Calculated properties

Q: What does LAK ΔSCF on r²SCAN geometries give for a Ga atom (neighbours O at 1.80, 1.83 and 1.84 Å; H at 1.66 Å; nearest metal Zn at 2.91 Å; 1.66 Å from the defect) at an O vacancy holding one H (charge +1; as H on metal; the missing O was bonded to 1 In, 1 Ga and 1 Zn; nearest metals Ga at 2.0 Å, Zn at 2.0 Å, In at 2.5 Å, Zn at 3.2 Å and In at 3.4 Å) in non-crystalline InGaZnO4 (remark: not checked against measurements; a learned potential made the glass; without the cell's charged background, about 0.2 eV higher per unit of positive charge)?
A: The Ga 2p chemical shift in binding energy, referenced to the average of all Ga sites in the defect-free film is -0.12 eV.

Q: What does r²SCAN+rVV10 on rev-vdW-DF2 geometries give for an ordered monolayer of the thiol C12H10S (R-SH → RS* + H*, R = biphenyl-4-yl, H* on a surface anion) on adsorbate-free monoclinic HfO2(001) surface (3.79 molecules per nm², 2 per cell) (remark: not checked against measurements)?
A: The per-molecule reaction energy ΔEr (from the uncoated surface and gaseous reactant, ΔEr < 0 favorable) is -2.35 eV.

Task: estimate the r2SCAN meta-GGA result for the Σ13 (111) twist grain boundary in fcc Rh (remark: not checked against measurements; the work of separation may be too high).
Answer: interfacial work of separation 3.86 J m⁻²

Task: estimate the RPBE on rescaled r²SCAN geometries result for a suspended (100)-oriented film, 1.07 nm in thickness, of Cu (Fm-3m) (6 atomic layers) (remark: this method missed its lab check on elements' work functions).
Answer: work function Φ 4.30 eV

Q: What does ωB97M-V//ωB97X-D3(BJ) give for gaseous PtI2 (name: platinum diiodide) (remark: not checked against measurements; probably a little low, as the bonds to iodine come out too short)?
A: The VEA is 3.60 eV and the anion vertical electron detachment energy (VEDE) is 3.83 eV.

Q: What does r2SCAN meta-GGA give for an In atom (bonded to 5 O; 3.42 Å from the defect) at an O vacancy (charge +2; the missing O was bonded to 1 In and 2 Ga; nearest metals Ga at 1.9 Å, In at 2.5 Å, Ga at 2.7 Å, In at 3.4 Å and Ga at 3.5 Å) in a-InGaO (In:Ga = 1:1) (remark: not checked against measurements; a learned potential made the glass; includes a lasting rearrangement of the glass; without the cell's charged background, about 0.2 eV higher per unit of positive charge; with the core hole its sign may differ)?
A: The In 1s XPS binding energy shift (initial-state approximation) referenced to the mean of all In sites in the defect-free film is 0.44 eV and the initial-state indium 1s core-electron binding energy minus that of the same atom without the defect is 0.01 eV.

Task: estimate the HSE06 on r²SCAN+rVV10 geometries result for Al in place of Hf paired with a vacancy of O at the 180° domain wall on (110) in polar orthorhombic (Pca21) Hf0.5Zr0.5O2 (with the tetragonal pattern reversed and the polar layers in register, cations ordered in planes that alternate along c, charge +1, defect at (0, 0, 0) and (0.25, -0.25, -0.25) of the non-polar parent's cell, 3-fold O site, one defect per 74 Å² of wall) (remark: not checked against measurements; uncorrected for its images' field, which can attract the wall; the defect changes its form as the wall passes).
Answer: magnitude of the energy change of the defect from one domain to the other 0.624 eV

Task: estimate the optB88-vdW//rev-vdW-DF2 result for atomic I adsorbed on Al-terminated θ-CuAl2(001) precovered with 10.9 F per nm² (1.46 nm² cell) (remark: the same calculation in rev-vdW-DF2 missed its lab check on clean surfaces; the surface itself rearranges; the layer has a lower arrangement that the search missed; the search may have missed a lower arrangement of the layer; may include a further rebuilding of the surface).
Answer: Ead (negative = bound) -3.11 eV and change in E_ads with respect to the pristine surface (positive = less strongly bound) -0.28 eV